crystal & system & theory & Al-F distance (bond that the reaction forms) [Å] & Al-F Mayer bond order (bond that the reaction forms) \\
\hline
reaction intermediate of W(CH$_{3}$)F$_{5}$ + Al(CH$_{3}$)$_{3}$ → W(CH$_{3}$)$_{2}$F$_{4}$ + Al(CH$_{3}$)$_{2}$F (ligand exchange, gas phase) & on the singlet surface, new bonds made with the old ones still present & ωB97X-D3(BJ) & 1.74 & 0.71 \\